1. elpasolite Cs2NaLuF6: r2SCAN, of the electrons alone, at long wavelengths refractive index n 1.499, Δn 0.000
2. monoclinic WI2F6 [C2/m]: optB86b-vdW calculated bandgap energy 0.12 eV
3. monoclinic Cs3GaS3 [C2/m], temperature: 300: Boltzmann equation in PET-MAD, on a structure that the potential relaxed and DFT didn't relative coherence contribution to the lattice thermal conductivity at room temperature (BTE, machine-learned potential) 18 %, Γ_4ph/Γ_total of heat-carrying modes (300 K, BTE, ML potential) 9 %, MFP below which phonons contribute 50% of κ_lat at room temperature (ML potential, BTE) 14.3 nm
4. TlLaO2 [R-3m]: DFT-r2SCAN calculated minimum direct band gap 2.26 eV